BiInSe2Te, sheet by revPBE -> computed band gap 0.0 eV
tetragonal AgInMo2O8 [No. 82] by HSE06@PBE -> computed band gap 2.6 eV [experiment: AgInMo2O8 (phase not stated): optical gap 2.25 eV (powder, nanostructure, hydrothermal nanosheets, UV-vis diffuse reflectance)]
orthorhombic InGa3PAs3 [No. 25], [010] axis strained uniaxially by -3% by HSE03 -> computed band gap 0.8 eV
orthorhombic MoPt2Si3 [No. 26], uniaxially strained by +3% along [100], zero transverse strain by LAK -> computed band gap 0.0 eV
trigonal TiZr2O6 [No. 164], cell parameters taken from HfZr2O6 by HSE06 -> computed band gap 3.3 eV
anti-CdCl2-type Cs2O, (0001)-plane biaxial strain: -0.75% by HSE06@PBE -> computed band gap 2.3 eV [experiment: unstrained Cs2O (R-3m): band gap 2.0 eV]
orthorhombic Ag5NiSn2 [No. 25], at a pressure of 3 GPa by vdW-DF2 -> computed band gap 0.0 eV
orthorhombic-I HfO2 by PBEsol -> computed band gap 3.9 eV [experiment: HfO2 (phase not stated): band gap 6.0 eV]
Pb2Bi2Se5 [P-3m1] by HSE06@PBE -> computed band gap 0.8 eV
ScTi3C4 [Cmmm], -3% biaxial strain in the (010) plane by TPSS -> computed band gap 0.0 eV
hexagonal GeTiO4 [No. 186], cell parameters taken from GeSiO4 by r²SCAN -> computed band gap 6.0 eV
orthorhombic ordered Sn0.5Ge0.5O2 [No. 44] by HSE06@PBE -> computed band gap 2.4 eV